compound & space group & functional & result \\
\hline
Cl$_{6}$NiSn & P$\bar{3}$1c & r2SCAN+U+rVV10 & Ni spin moment magnitude (with SOC) 1.67 μB \\
Ac2CoSi3 & Fmmm & r2SCAN meta-GGA & Co spin moment magnitude (with SOC) 1.26 μB \\